Simulation summary

Task: estimate the ωB97M-V//ωB97X-D3(BJ) result for gaseous BO⁺ (cation of: boron monoxide).
Answer: ground-state 2S + 1 value 1

Q: What does ωB97M-V/C-PCM//B3LYP-D4 give for the aqueous oxidation of the Si-C bond of Si(OH)3-CH2SiH3 (a cluster model of SiC or SiCO) by H2SO5 (3 further explicit waters, etchant at 1 mol/L, its parts already together, multistep oxidation) (remark: this method missed its lab check; probably too high, as this functional overestimates saddles with a long O-O bond)?
A: The Δ‡G at 25 °C (greatest increase from the reactants or any preceding local minimum) is 147.9 kJ mol⁻¹ and the log10 of the Eyring rate constant per bond (s⁻¹) at 25 °C and 1 M preassociated etchant is -13.1.

Task: estimate the optB88-vdW//rev-vdW-DF2 result for the reaction Mo(C6H6)(CO)3* → Mo(cyclo[CCHCHCHCHCH])(CO)3* + H* on Mo(110) precovered with 11.4 O per nm² (1.75 nm² cell) (remark: the same calculation in rev-vdW-DF2 missed its lab check on clean surfaces' barriers; the layer has a lower arrangement that the search missed; the layer rearranges into a higher form than its reference, and a lower one may exist).
Answer: reverse barrier referenced to the products adsorbed separately 1.46 eV and Ea,app (from the gas-phase reactant) 0.13 eV

Task: estimate the ωB97M-V//ωB97X-D3(BJ) result for gaseous C4H15O4Si4 (SMILES C[Si]1O[SiH](C)O[SiH](C)O[SiH](C)O1) (remark: not checked against measurements).
Answer: adiabatic IE 5.63 eV

Q: What does rev-vdW-DF2//r²SCAN+rVV10 give for SiH2I2 adsorbed on AlN(0001), with NH2 on three in four of the top Al atoms and NH3 on the rest (coverage 1.00 per nm², intact) (remark: not checked against measurements; the slab has an unscreened polarization field)?
A: The adsorption energy, negative when adsorption is favourable is -0.38 eV.

Q: What does r²SCAN on HSE06 geometries give for an aluminum-site vacancy (V_Al) in theta-Al2O3 (charge +1, spin 1, on the Al site with 4 O at a mean 1.77 Å, about C1 symmetry, nucleus: O with 1 O at 1.32 Å and 1 Al at 1.90 Å, 5.46 Å from the atom with the most spin) (remark: the state is in doubt; in a test radical the isotropic part was over 25% off the all-electron value)?
A: The isotropic hyperfine interaction with the oxygen-17 nucleus is -25.7 MHz and the oxygen-17 anisotropic hyperfine constant b, defined by A∥ = a + 2b is -31.3 MHz.

Task: estimate the r²SCAN result for H on O's site in a stack of amorphous HfO2 between TiN(001) electrodes with 5.2 more O per nm² (2.6 Å from the electrode's outer plane at interface 1, at a site bonded to 1 Hf + 1 Ti, 8.6×10¹³ per cm²) (remark: one site in one model; the defect moves or rebonds away from this site).
Answer: electrons donated by the defect to the electrode (Bader) 1.14, nearest-neighbour distance of the H atom (H–O) 0.970 Å and charge state of the H atom by Bader charge partitioning 0.60 e

Q: What does rev-vdW-DF2//r²SCAN+rVV10 give for the reaction Hf(NEtMe)4 → Hf(NEtMe)3* + NEtMe* (dissociative adsorption) on bare β-phase Si3N4 (0001) surface (1.50 nm² cell) (remark: r2SCAN+rVV10 missed its lab check on barriers; other bonds change too)?
A: The ΔE‡_rev is 0.99 eV.

Q: What does r²SCAN+rVV10 give for the etch step *Nb + *Br → NbBr(g) (the Nb is an adatom, and takes Br from the terrace) on Nb(110) with 0.8 Br per nm² on its terrace (1.23 nm² cell) (remark: the saddle may be that of another motion)?
A: The ΔZPE of the barrier is -0.01 eV.

Task: estimate the ωB97M-V/C-PCM//B3LYP-D4 result for the aqueous cleavage of the Si-N bond of Si(OH)3-NHSi(CH3)3 (a cluster model of SiCN) by H3PO4 (3 further explicit waters, etchant at 1 mol/L, associative path) (remark: this method missed its lab check).
Answer: reactant-complex free energy at 25 °C, referenced to the free reactants 5.6 kJ mol⁻¹, free energy of the Si–O bond-forming transition state TS1 relative to the isolated reactants at 25 °C 12.2 kJ mol⁻¹, ΔG(INT) vs. separated reactants (adduct, 25 °C) -1.1 kJ mol⁻¹, free-energy change from the separated reactants to the second transition state (Si–N bond scission accompanied by hydrogen transfer) at 25 °C 18.0 kJ mol⁻¹ and G(product complex) − G(separated reactants) at 25 °C -61.3 kJ mol⁻¹

Q: What does r²SCAN-D4//ωB97X-D3(BJ) give for the gas-phase dissociation AlMe(PH3) → Al(PH3) + CH3 (remark: not checked against measurements)?
A: The bond dissociation energy at 0 K is 2.49 eV.

Task: estimate the HSE06 on r²SCAN geometries result for an O atom (bonded to 3 In and 1 Ga; 3.90 Å from the defect) at interstitial H (charge -1; as a hydroxyl; nearest metals In at 2.5 Å, In at 2.6 Å, In at 2.6 Å, Ga at 2.9 Å and In at 3.0 Å) in amorphous mixed oxide of indium, gallium and zinc in the atomic proportions 1:2:1 (remark: such values missed their lab check; a learned potential made the glass; it may ionize in a larger cell; metals trap two of the electrons, and in HSE06 such forms are almost never as stable as charge +1; includes a lasting rearrangement of the glass).
Answer: ¹⁷O quadrupolar coupling constant C_Q -1.26 MHz